First-principles data

## Al$_{3}$Pt$_{2}$(10$\bar{1}$0) (P$\bar{3}$m1, no. 164), film 7.3 angstroms in thickness
rSCAN results
work function φ: 4.69 eV